Computed values

Formula & Symmetry & Method & Remark & Result \\
\hline
MgZn2WN4 & I-42m & PBEsol & doubtful & reciprocal of the direction-averaged inverse hole effective mass 0.883 m₀ \\
Co2P2SeS & P21 & LDA+U & doubtful & reciprocal of the direction-averaged inverse hole effective mass 0.332 m₀ \\
Sr3Zn3Bi2AsH3 & R3 & r2SCAN & - & reciprocal of the direction-averaged inverse hole effective mass 0.149 m₀; largest normal-mode wavenumber at the simulation cell's Brillouin-zone center 1285 1/cm; energy relative to the composition-weighted average of SrZnBiH and SrZnAsH in their P3m1 forms 7.331 meV/atom \\
MoNb$_2$O$_8$ & Cm & LDA & - & reciprocal of the direction-averaged inverse hole effective mass 2.021 m₀ \\
Gd3KNa2S6 & C2/m & PBEsol & - & reciprocal of the direction-averaged inverse hole effective mass 0.489 m₀; Voigt–Reuss–Hill shear modulus 28.37 GPa; E$_{VRH}$ 70.49 GPa; maximum local spin moment 6.922 μ_B; polycrystalline Poisson's ratio ν (Hill average) 0.242; longitudinal sound velocity v$_l$ (polycrystalline) 4.371 km/s \\
HfO$_6$Sr$_2$Zr & Cm & r2SCAN & doubtful & reciprocal of the direction-averaged inverse hole effective mass 3.048 m₀ \\
Ba$_3$Na$_3$P$_2$Sb & P-62m & r2SCAN & - & reciprocal of the direction-averaged inverse hole effective mass 0.363 m₀ \\
Rb4SSe & P4/mmm & r2SCAN & doubtful & reciprocal of the direction-averaged inverse hole effective mass 2.909 m₀ \\
BaSrCdTeO6 & Cm & BLYP & doubtful & reciprocal of the direction-averaged inverse hole effective mass 2.381 m₀ \\
GeHf$_2$O$_8$Si & Cmm2 & PBEsol & - & reciprocal of the direction-averaged inverse hole effective mass 2.004 m₀; Voigt–Reuss–Hill shear modulus 126.5 GPa; E$_{VRH}$ 321.4 GPa; polycrystalline Poisson's ratio ν (Hill average) 0.271; longitudinal sound velocity v$_l$ (polycrystalline) 7.198 km/s \\
BaSSe$_2$ & Cc & EV93 & - & reciprocal of the direction-averaged inverse hole effective mass 0.783 m₀ \\
Co$_3$Cs$_2$KSe$_6$ & C2/m & mBJ & - & reciprocal of the direction-averaged inverse hole effective mass 0.635 m₀ \\
HfS$_3$SeZr & Pm & WC & - & reciprocal of the direction-averaged inverse hole effective mass 0.307 m₀ \\
zinc aluminate & Cmcm & r2SCAN & - & reciprocal of the direction-averaged inverse hole effective mass 1.445 m₀ \\
Cd2GaPN4 & Pmn21 & LDA & - & reciprocal of the direction-averaged inverse hole effective mass 1.164 m₀ \\
AsBaCs & P4/nmm & PBEsol & doubtful & reciprocal of the direction-averaged inverse hole effective mass 1.107 m₀ \\
ordered In$_{0.2}$Al$_{0.8}$N & I-4m2 & PBEsol & doubtful & reciprocal of the direction-averaged inverse hole effective mass 0.725 m₀ \\
BrF$_3$PdRbTl & Pm & r2SCAN+SOC & doubtful & reciprocal of the direction-averaged inverse hole effective mass 2.462 m₀ \\
Cl$_3$InLi$_2$ & Immm & r2SCAN & - & reciprocal of the direction-averaged inverse hole effective mass 0.755 m₀ \\
MgZnHgO3 & P2/m & LDA & doubtful & reciprocal of the direction-averaged inverse hole effective mass 1.137 m₀ \\
AgGaP$_2$S$_4$Se$_2$ & P1 & rVV10 & - & reciprocal of the direction-averaged inverse hole effective mass 0.750 m₀; Voigt–Reuss–Hill shear modulus 14.41 GPa; E$_{VRH}$ 37.56 GPa; largest normal-mode wavenumber at the simulation cell's Brillouin-zone center 514.7 1/cm; energy relative to the composition-weighted average of AgGaP$_2$S$_6$ and AgGaP$_2$Se$_6$ in their C2 forms 1.924 meV/atom; polycrystalline Poisson's ratio ν (Hill average) 0.303 \\
Cs$_3$Po$_2$S$_2$Ta & Fmm2 & PBEsol & doubtful & reciprocal of the direction-averaged inverse hole effective mass 0.947 m₀ \\
AlAs$_2$Ga$_4$P$_3$ & Imm2 & r2SCAN & - & reciprocal of the direction-averaged inverse hole effective mass 0.309 m₀ \\
GeO$_7$Sc$_2$Ti & Cm & HLE17 & doubtful & reciprocal of the direction-averaged inverse hole effective mass 6.271 m₀ \\
Bi$_2$O$_6$PbSn & R3 & HLE17 & doubtful & reciprocal of the direction-averaged inverse hole effective mass 1.697 m₀ \\
Cl$_4$GaIn$_2$Na & P2/m & OFR2 & - & reciprocal of the direction-averaged inverse hole effective mass 0.312 m₀ \\
Hf$_2$S$_2$Se$_4$Zr & Cm & r2SCAN & - & reciprocal of the direction-averaged inverse hole effective mass 0.740 m₀; largest normal-mode wavenumber at the simulation cell's Brillouin-zone center 339.0 1/cm; energy relative to the composition-weighted average of Hf$_2$ZrS$_6$ and Hf$_2$ZrSe$_6$ in their Cm forms 4.478 meV/atom \\
AsB$_2$Ga$_4$N$_4$P & Cm & SCAN+rVV10 & - & reciprocal of the direction-averaged inverse hole effective mass 0.310 m₀; energy relative to the composition-weighted average of Ga$_2$BN$_2$P and Ga$_2$BN$_2$As in their Imm2 forms 1.668 meV/atom \\
K2HfTeO6 & Fm-3m & r2SCAN-L & doubtful & reciprocal of the direction-averaged inverse hole effective mass 1.486 m₀ \\
AgCaSbSr & F-43m & mTASK & - & reciprocal of the direction-averaged inverse hole effective mass 0.081 m₀ \\
ZnAg2SiS4 & Pmn21 & r2SCAN+D3(BJ) & - & reciprocal of the direction-averaged inverse hole effective mass 1.006 m₀ \\
Rb4TeSeS4 & Cm & PBEsol & doubtful: two programs disagree under PBEsol & reciprocal of the direction-averaged inverse hole effective mass 1.584 m₀ \\